DFT results

[hybrid DFT (HSE06)] rhombohedral tin oxide Sn2O3 in R-3, rhombohedral: formation enthalpy = -1.47 eV/atom
[r2SCAN+rVV10] cubic indium bismuth phosphide In4Bi3P in P-43m, cubic: formation enthalpy = -0.07 eV/atom
[DFT (r2SCAN)] monoclinic scandium iridium germanide Sc2IrGe2 in C2/m, monoclinic: formation enthalpy = -0.95 eV/atom
[BEEF-vdW] Heusler Cu2HfAl in Fm-3m: formation enthalpy = -0.32 eV/atom
[DFT (r2SCAN)] WP in I41md: formation enthalpy = -0.38 eV/atom
[DFT (r2SCAN)] tetragonal Na2MgGeO4 in I-4, tetragonal: formation enthalpy = -2.20 eV/atom
[r2SCAN+rVV10] tetragonal Hf2ZrGeO8 in I-42m, tetragonal: formation enthalpy = -3.36 eV/atom
[DFT (r2SCAN)] C15 TiCo2 in Fd-3m, cubic: formation enthalpy = -0.22 eV/atom